Calculated properties

At the DD-r2SCAN level, In on Ga's site next to a vacancy of N in wurtzite GaN [P63mc] (net spin 1 μB at charge +2 and 0 μB at charge +1) shows a transition level above valence band (+2/+1) of 0.34 eV and a transition level below conduction band (+2/+1) of 3.35 eV.
According to r2SCAN+rVV10, a 6-monolayer-thick MoS2 film stacked AbA/BcB/AbA/BcB/AbA/BcB from bottom to top (stacking listed bottom to top, anions in uppercase) has a spacing between the facing atomic planes of layers 1 and 2 (from the bottom) of 3.104 Å, a spacing between the facing atomic planes of layers 2 and 3 (from the bottom) of 3.094 Å, a spacing between the facing atomic planes of layers 3 and 4 (from the bottom) of 3.092 Å, a spacing between the facing atomic planes of layers 4 and 5 (from the bottom) of 3.095 Å and a spacing between the facing atomic planes of layers 5 and 6 (from the bottom) of 3.106 Å.